DFT results

- NbIrIn (P-62m, hexagonal): DFT (r2SCAN) electrical resistivity at 300 K 65.6 μΩ cm
- CoMn$_{3}$Ni$_{4}$ (P4/mmm, tetragonal), +2.4% uniaxial strain along [110]: OFR2 (remark: not the ground state) net magnetization 1.13 μB/atom
- NaBaAgVSe$_{4}$ (I-4, tetragonal): PBEsol+SOC net magnetization 0.13 μB/atom
- Ba2TlTaO6 (Fm-3m), -0.8% uniaxial strain along [001]: hybrid DFT (HSE06) minimum optical phonon frequency ω$_{min}$ at the Γ point (imaginary modes negative) -92.54 1/cm
- Ca$_{2}$Co$_{4}$B$_{4}$ON (Cmmm, orthorhombic), -1.2% uniaxial strain along [100]: DFT (r2SCAN) distance from oxygen to the furthest atom in its first coordination sphere 1.565 Å, average transverse strain 0.259 %
- GeLi₂S₄Zn (I-42m): DFT (PBEsol) (remark: doubtful) harmonic mean of the directional hole effective masses 1.310 m0
- Ga4As3Sb (P-4m2): DFT-LDA (remark: doubtful: it includes the strain energy of another functional's geometry) enthalpy of formation -0.24 eV atom⁻¹
- ZrHfRu$_{2}$ (Fm-3m, cubic), on the lattice of ZrNbRu2: SCAN density of states N(E) averaged over approximately E$_{F}$ ± 0.2 eV 0.177 states/eV per atom, ⟨v$_{F}$⟩ 5.298 10⁵ m/s
- NaGaH$_{4}$ (F-43m, cubic): vdW-DF-cx enthalpy of formation -0.10 eV atom⁻¹
- K₂MgPbTe₄ (I-42m): hybrid DFT (HSE06) volume 35.4 Å³/atom
- YScV2O8 (I-4): DFT (PBEsol) Hill shear modulus 55.38 GPa, isotropic Young's modulus in the Voigt–Reuss–Hill (VRH) scheme 149.1 GPa, frequency of the highest optical mode at Γ in the computed cell 823.5 1/cm, mixing energy relative to ScVO$_{4}$ and YVO$_{4}$ in the I41/a structure 11.07 meV atom⁻¹, isotropic Poisson ratio (VRH) 0.346, polycrystalline P-wave velocity 7.163 km s⁻¹
- Ti$_{5}$Mn$_{3}$Ge$_{4}$ (C2/m, monoclinic): DFT (PBEsol) (remark: doubtful: the cell and its end members may not have kept one structure) mixing energy relative to Mn$_{2}$Ge and Ti$_{2}$Ge in the I4/mmm structure -135.3 meV atom⁻¹